| formula | symmetry | case | functional | result |
|---|---|---|---|---|
| Pb3Si5 | Cm | - | PBE | density of states within about 0.2 eV of the Fermi level 0.329 states/eV per atom |
| δ-hafnium(III) nitride | - | - | rev-vdW-DF2 | density of states within about 0.2 eV of the Fermi level 0.308 states/eV per atom; mean Fermi velocity 10.73 10⁵ m/s |
| AsCd2I | P-6m2 | under 1 GPa | LAK | density of states within about 0.2 eV of the Fermi level 0.168 states/eV per atom; mean Fermi velocity 4.566 10⁵ m/s |
| hexagonal close-packed elemental tantalum | - | - | PBEsol | density of states within about 0.2 eV of the Fermi level 1.253 states/eV per atom; mean Fermi velocity 4.798 10⁵ m/s; energy relative to the bcc structure 295.1 meV/atom |
| PtNi3Ti2Si2 | Pm | - | rSCAN | density of states within about 0.2 eV of the Fermi level 0.440 states/eV per atom |
| Cu | Fm-3m | - | LDA | density of states within about 0.2 eV of the Fermi level 0.287 states/eV per atom; mean Fermi velocity 11.18 10⁵ m/s |
| InGaAsSb | R3m | -4.5% biaxial strain in the (0001) plane, other dimensions held | PBE+D3(BJ) | density of states within about 0.2 eV of the Fermi level 0.137 states/eV per atom; energy relative to the unstrained cell 46.01 meV/atom; mean in-plane stress, positive in tension -6.139 GPa |
| Bi3Sn5 | R3m | - | PBE+D3(BJ) | density of states within about 0.2 eV of the Fermi level 0.510 states/eV per atom |